First-principles data

formula; symmetry; method; remark; highest zone-center phonon [cm-1]
Pd1 Rh4 Ta5; P4/mmm, #123; GGA-PBEsol; without LO-TO splitting; 200
Cu1 Rh3; I4/mmm, #139; PET-OMat-S (machine-learned potential); without LO-TO splitting; 220